Computed values

compound, symmetry, system, theory, remark, result, experiment
LiAgGa2S4, I-42m, ε_biax = +1.2% in the (001) plane, HSE06, without LO-TO splitting, maximum zone-center phonon frequency (no LO-TO splitting) 379 cm^-1, -
PtSn, P213, on the lattice of RhSn, HISS, -, density of states within about 0.4 eV of the Fermi energy 0.274 states/eV per atom, -
ordered Sn0.5Ge0.1Si0.4, Imm2, -, LAK, -, harmonic mean of the directional hole effective masses 0.133 m0, -
Bi2Rh, C2/m, -, HSEsol, -, calculated Eg 0.00 eV, "Bi2Rh (phase not stated): band gap = 0 eV (a metal, no gap)"